DFT results

1. Mg4PdAg2 (R-3m), neutral Mg vacancy (7-fold site), 28-atom cell: r2SCAN density of states within about 0.4 eV of the Fermi level 0.343 states/eV per atom
2. LiSr3IrO6 (R-3c), La substituting for Sr, 1 in 12: PBEsol density of states within about 0.4 eV of the Fermi level 0.408 states/eV per atom, spin polarisation near the Fermi level -48.68 %, net spin moment of the cell 6.956 μB, largest spin moment on one atom 0.805 μB
3. pyrite-type lead(IV) oxide, nickel dopant on a lead site, 1 in 8: r²SCAN+rVV10 substitution energy 1.9 eV
4. Ru$_2$Pt$_3$ intermetallic (#166), (10$\bar{1}$1) slab, 4.7 Å film: optB88-vdW (remark: doubtful: it includes the strain energy of another functional's geometry) surface energy 2.5 J/m²
5. MgCd$_2$Zn$_3$O$_6$ (magnesium cadmium zinc oxide) (#6), neutral cadmium vacancy (site 2 of 2), 24-atom cell: r2SCAN net spin moment of the cell 2 μB, largest spin moment on one atom 0.542 μB
6. ordered In$_{0.6}$Al$_{0.4}$Sb(100) (#119), 6.8 Å film: HSE12s (remark: doubtful: it includes the strain energy of another functional's geometry) surface energy 0.5 J/m²
7. Ca$_2$AgAl$_7$ intermetallic (#99), neutral carbon interstitial, 40-atom cell, from the pure elements: MACE-MPA-0 (machine-learned potential) formation energy 1.6 eV
8. Z phase (NbCrN), (110) slab, 4.2 Å film: mBEEF (remark: doubtful: it includes the strain energy of another functional's geometry) surface energy 2.0 J/m²